AlIn$_{2}$N$_{3}$ in #36, +2.25% (100) biaxial strain
functional: HSE06@PBE
computed band gap: 1.4 eV